First-principles data

DFT-PBEsol predicts that Ca2Ga2O5 [Ima2] (-1% biaxial strain in the (001) plane) has a conduction-band effective mass of 0.32 m0.

DFT-r2SCAN predicts that ordered Mg0.4Zn0.6S0.6Te0.4 [No. 160] has a conduction-band effective mass of 0.23 m0.

DFT (LDA) gives AlBiO3 [No. 12] (ε_biax = +2% in the (001) plane) a conduction-band effective mass of 0.77 m0.

MS0 gives Rb2LiCrI6 [No. 164] (remark: doubtful) a conduction-band effective mass of 1.06 m0.

HSE12 predicts that 1T-HfS2 [No. 164] (+1% axial strain in the [0001] direction) has a conduction-band effective mass of 0.58 m0.

rVV10 predicts that C14H14N4O4 [P-1] (+4.5% biaxial strain in the (100) plane) (remark: doubtful) has a conduction-band effective mass of 6.97 m0.

DFT-HSE06 gives Mg6GeO8 [Fm-3m] a conduction-band effective mass of 0.36 m0.

DFT-r2SCAN predicts that RbInAs [C2/m] has a conduction-band effective mass of 0.21 m0.

DFT-r2SCAN predicts that ordered Mg0.2Zn0.8Se0.8Te0.2 [No. 44] (ε_biax = -1.2% in the (001) plane) has a conduction-band effective mass of 0.14 m0.

HISS predicts that C12H24N2S2 [P-1] (at 3 GPa) has a conduction-band effective mass of 2.55 m0.

DFT (LDA) predicts that CsCl-type SrTe [No. 221] (at 1 GPa) (remark: doubtful: the gap is so narrow that the bands may be inverted) has a conduction-band effective mass of 0.35 m0.

r2SCAN-L gives AlO [No. 44] (keeping the GaO lattice) (remark: doubtful) a conduction-band effective mass of 0.84 m0.

optB88-vdW gives ordered BaI1.5Br0.5 [No. 164] a conduction-band effective mass of 0.36 m0.

mTASK predicts that GeBiTe3 [No. 162] has a conduction-band effective mass of 0.22 m0.

r2SCAN+D3(BJ) predicts that C6H7NO3 [No. 11] (at 1.5 GPa) has a conduction-band effective mass of 2.59 m0.

WC gives Hf4N2O5 [I4cm] a conduction-band effective mass of 0.81 m0.

r2SCAN+D3(BJ) gives InGa2Al3As6 [No. 156] (-0.8% axial strain in the [11-20] direction) a conduction-band effective mass of 0.16 m0.

DFT-r2SCAN gives Rb3NbSeTe3 [R3m] a conduction-band effective mass of 1.03 m0.

DFT-PBEsol predicts that CsH3Cd2S2O10 [No. 12] has a conduction-band effective mass of 0.48 m0.

GFN1-xTB (tight binding) predicts that WSe2 [P-6m2] (remark: doubtful: it relaxed to a cell whose proportions differ from the given one's by over 8%) has a conduction-band effective mass of 0.61 m0.

DFT-PBEsol predicts that moganite (SiO2) [C2/c] (+3% uniaxial strain along [100], other dimensions held) has a conduction-band effective mass of 0.51 m0. In experiments on SiO2 (amorphous), the electron mass is 0.5 m_e (film, tunnelling effective mass, thermally grown thin oxide, Fowler-Nordheim tunnelling).

SCAN gives Sn3S2Se4 [No. 156] a conduction-band effective mass of 0.37 m0.

rVV10 gives C8H8BrNSe2 [No. 4] (at 2 GPa) a conduction-band effective mass of 1.83 m0.

r2SCAN+rVV10 predicts that Mo4Te7Se [Cm] (-1.2% biaxial strain in the (100) plane) (remark: doubtful) has a conduction-band effective mass of 0.51 m0.

DFT-PBEsol predicts that AgTlGeF6 [F-43m] has a conduction-band effective mass of 0.88 m0.

HSE06+D3 gives C9H8ClNO3 [No. 2] a conduction-band effective mass of 3.70 m0.

DFT-r2SCAN gives SrMg2Sb2O8 [R-3] (+2.25% biaxial strain in the (0001) plane, other dimensions held) a conduction-band effective mass of 0.38 m0.

LAK gives ordered BaSi0.25Ge0.75N2 [No. 81] a conduction-band effective mass of 1.06 m0.

DFT-PBEsol gives Cs2RbIrF6 [I4/m] (remark: doubtful) a conduction-band effective mass of 1.52 m0.

SOGGA predicts that C46H26Br6N8O12 [No. 2] (at 3 GPa) has a conduction-band effective mass of 4.20 m0.

DFT-PBEsol gives Li3VO4 [No. 13] (uniaxial [010] strain of -3%, laterally clamped) a conduction-band effective mass of 3.32 m0.

DFT-PBEsol gives PbZn4Se5 [No. 119] a conduction-band effective mass of 0.40 m0.